Calculated properties

## ZnGa<sub>2</sub>SnAs<sub>4</sub> [#121]
LDA results
calculated bandgap: 0.00 eV